Computed values

compound  functional  remark  thermochemical threshold energy at 0 K [eV]
the gas-phase ion-pair formation e⁻ + Ti(OiPr)4 → Ti(OiPr)3⁺ + OiPr⁻ + e⁻  B2GP-PLYP-D3(BJ)//ωB97X-D3(BJ)  not checked against measurements  8.66